crystal  symmetry  functional  result
Cd2Cu2Ba2S5  C2/m  r2SCAN meta-GGA  electron mass (along b) 0.21 m_e; electron mass (at 20° from the normal to the bc plane) 0.35 m_e; electron mass (at 20° from c) 0.43 m_e
C6H9Br2IN2  P-1  r2SCAN+rVV10  electron mass (at 7° from b) 3.4 m_e; electron mass (at 8° from a) 36 m_e
TiLaRbS4  P2_1/m  r2SCAN+rVV10  electron mass (along b) 1.3 m_e; electron mass (along c) 3.2 m_e; electron mass (normal to the bc plane) 11 m_e
VTlCl6  R-3  r2SCAN+rVV10  electron mass (in the ab plane) 3.1 m_e; electron mass (along c) 1.1 m_e
PuSrTl2S4  P2/m  r2SCAN+rVV10  electron mass (at 2° from a) 2.6 m_e; electron mass (along b) 6.7 m_e
USr2K3Te6  C2/m  r2SCAN+rVV10  electron mass (along a) 2.1 m_e; electron mass (along b) 7.3 m_e; electron mass (normal to the ab plane) 18 m_e
Bi2PbPo4  R-3m  r2SCAN+rVV10  electron mass (in the ab plane) 0.071 m_e; electron mass (along c) 0.12 m_e
AgK2Cs3Cl6  C2/m  r2SCAN+rVV10  electron mass (at 5° from a) 0.44 m_e; electron mass (along b) 0.45 m_e; electron mass (at 5° from the normal to the ab plane) 0.47 m_e
C4H8ErNO8  P2_1  r2SCAN+rVV10  electron mass (at 22° from a) 3.8 m_e; electron mass (along b) 4.9 m_e; electron mass (at 13° from [101]) 17 m_e
WNiRb2S4  Fddd  r2SCAN+rVV10  electron mass (along a) 1.5 m_e; electron mass (along b) 1.5 m_e; electron mass (along c) 2.7 m_e
RhLiRb2Br6  P-3m1  r2SCAN+rVV10  electron mass (in the ab plane) 0.80 m_e; electron mass (along c) 10 m_e
HgGe2S2  R-3m  r2SCAN+rVV10  electron mass (in the ab plane) 0.28 m_e; electron mass (along c) 0.37 m_e
Ir3RhK4S8  R-3m  r2SCAN meta-GGA  electron mass (in the ab plane) 0.46 m_e; electron mass (along c) 1.1 m_e
HgTlPF6  Cm  r2SCAN+rVV10  electron mass (along b) 0.46 m_e; electron mass (at 2° from the normal to the bc plane) 0.50 m_e; electron mass (at 2° from c) 1.3 m_e
layered perovskite NiK2F4  -  r2SCAN+U  electron mass (in the ab plane) 3.2 m_e
C12H8F3N3O  P-1  r2SCAN+rVV10  electron mass (at 25° from the normal to the ac plane) 1.5 m_e; electron mass (at 13° from [01−1]) 4.7 m_e; electron mass (at 2° from the normal to the bc plane) 27 m_e
UPb2Rb3Se6  C2/m  r2SCAN+rVV10  electron mass (at 5° from the normal to the ab plane) 8.7 m_e; electron mass (along b) 12 m_e; electron mass (at 5° from a) 37 m_e
VCuRb2Cl6  P-3m1  r2SCAN+U+rVV10  electron mass (in the ab plane) 2.0 m_e; electron mass (along c) 1.2 m_e
SnCl4·5H2O  C2/c  r2SCAN+rVV10  electron mass (at 6° from [10−1]) 0.53 m_e; electron mass (along b) 1.2 m_e; electron mass (at 23° from the normal to the ab plane) 1.2 m_e
Ag2BaSiTe2Se2  Fmm2  r2SCAN+rVV10  electron mass (along a) 0.16 m_e; electron mass (along b) 0.19 m_e; electron mass (along c) 0.33 m_e
VTlBr2F  P4/mmm  r2SCAN+U+rVV10  electron mass (in the ab plane) 0.30 m_e; electron mass (along c) 0.21 m_e
MoWZn2O6  P2_1/c  r2SCAN+U  electron mass (at 15° from [10−1]) 0.89 m_e; electron mass (along b) 0.94 m_e; electron mass (at 21° from [101]) 3.0 m_e
BiNa2KCl6  R3  r2SCAN+rVV10  electron mass (in the ab plane) 1.4 m_e; electron mass (along c) 2.3 m_e
MnVF5  C2/c  r2SCAN+U  electron mass (at 5° from the normal to the bc plane) 40 m_e